Simulation summary

[PET-MAD-S 1.6 (machine-learned potential)] WN (P63mc): enthalpy of formation = -0.16 eV per atom [experimental value: WN (δ, WC-type, P-6m2): formation enthalpy -24.5 kJ/mol (298 K)]
[DFT-r2SCAN] α-NiS (P63/mmc), started as P63/mmc: enthalpy of formation = -0.37 eV per atom [experimental value: formation enthalpy -92.8 kJ/mol (NiAs type, 298 K)]